SnVS4 (space group P2/m)
functional: BEEF-vdW
remark: doubtful: it relaxed to a cell whose proportions differ from the given one's by over 8%
net magnetic moment: 0.15 μB/atom

CdBeGeO4 (space group I-4, no. 82)
functional: DFT (PBEsol)
static dielectric constant: 8.5

CuAuCa2P2 (space group P-6m2, no. 187), +0.5% (10-10) biaxial strain
functional: v2-sregTM
density of states within about 0.2 eV of the Fermi level: 0.211 states/eV per atom

PbGa2BaO6 (space group R-3, no. 148)
functional: r2SCAN meta-GGA
remark: without LO-TO splitting
highest zone-center phonon frequency: 562 cm-1

Zr3S5Te (space group P3m1, no. 156), ε_[11-20] = +1.5%, uniaxial
functional: BEEF-vdW
calculated band gap: 0.00 eV

Pd2Si (space group P4/nmm, no. 129)
functional: DFT-LDA
remark: doubtful: it includes the strain energy of another functional's geometry
formation energy: -0.67 eV/atom
expt.: Pd2Si (P-62m): formation enthalpy -240.2 kJ/mol

IrTaCa (space group P4/nmm, no. 129)
functional: DFT (PBEsol)
phonon-limited resistivity at 300 K: 15.5 μΩ cm

SnPb2Mg2S5 (space group R3m, no. 160), ε_[0001] = +1.2%, uniaxial
functional: MACE-MPA-0 (machine-learned potential)
remark: without LO-TO splitting
highest zone-center phonon frequency: 291 cm-1

WCuPtNi (space group I-4m2)
functional: HSE06 hybrid DFT
formation energy: 0.06 eV/atom

In4PbP4Se (space group R3m, no. 160)
functional: DFT (PBEsol)
formation energy: -0.16 eV/atom

V3TaP2 (space group I4mm, no. 107)
functional: DFT-LDA
density of states within about 0.2 eV of the Fermi level: 0.840 states/eV per atom

Li3SbSe2S2 (space group Fmm2, no. 42)
functional: DFT (PBEsol)
calculated band gap: 1.57 eV

LiY2C3O9F (space group P-6m2)
functional: r2SCAN meta-GGA
density: 3.827 g/cm³
mean distance to the nearest neighbour: 1.506 Å
lattice constant a: 4.892 Å
lattice constant c: 8.035 Å
mean distance from Y to its 10 nearest neighbours: 2.457 Å

SnZnAs2 (space group P-4m2, no. 115), same cell size and shape as ZnSnP2
functional: r2SCAN meta-GGA
remark: doubtful
static dielectric constant: 13.9
expt.: unstrained SnZnAs2 (I-42d): static permittivity 15.6 (300 K)

AgCsCl2 (space group R-3m, no. 166)
functional: HSE06 hybrid DFT
calculated smallest direct gap: 5.381 eV

PdPtSr4 (space group C2/m, no. 12)
functional: PET-OMat-S (machine-learned potential)
bulk modulus: 17 GPa